NEVPT2 run on HgCuSiPS₂ in C222₁ finished: Co²⁺ ⁴A_2 → ⁴T_1(F) transition energy = 0.85 eV, energy of the ⁴T_1(⁴P) absorption band of Co²⁺ = 2.37 eV
NEVPT2 run on chalcopyrite ZnSiP₂ in I4̄2d finished: Co²⁺ ⁴A_2 → ⁴T_1(F) transition energy = 1.15 eV, energy of the ⁴T_1(⁴P) absorption band of Co²⁺ = 2.50 eV